{"formula": "Ti-Li-Al compound Ti3LiAl2", "sg": "#65", "xc": "HSE06", "remark": "without LO-TO splitting", "highest optical phonon frequency at Γ [cm⁻¹]": 430}
{"formula": "Ag2CdGeSeTe3", "sg": "Cm", "xc": "PBEsol", "remark": "without LO-TO splitting", "highest optical phonon frequency at Γ [cm⁻¹]": 235}
{"formula": "AgTaCl6 (silver tantalum chloride)", "sg": "#148", "case": "+0.75% biaxial strain in the (0001) plane", "xc": "r2SCAN", "remark": "without LO-TO splitting", "highest optical phonon frequency at Γ [cm⁻¹]": 376}
{"formula": "GaNbO4 (gallium niobium oxide)", "sg": "#119", "xc": "MACE-MPA-0+D3(BJ) (machine-learned potential)", "remark": "without LO-TO splitting", "highest optical phonon frequency at Γ [cm⁻¹]": 640}